compound, space group, case, method, net μ_spin per cell [μB], maximum local spin moment [μB]
MnLi2F5, "P-1, triclinic", "oxygen-on-fluorine substitution (next to 2 Li and 2 Mn), 1 in 20", PBEsol, 1, 3.312